Simulation summary

Compound  System  Functional  Remark  Binding energy (positive if bound) relative to interstitial H 4.3 Å into the β-Ga2O3 (Fermi level at mid-gap of β-Ga2O3) [eV]  Binding energy (positive if bound) relative to interstitial H 4.3 Å into the β-Ga2O3 (Fermi level at the CBM of β-Ga2O3) [eV]
N on O's site with added H near the interface of amorphous Al2O3 on β-Ga2O3(-201)  1.1 Å into the β-Ga2O3 from interface 1  r2SCAN  one site in one model; not checked against measurements  1.20  1.86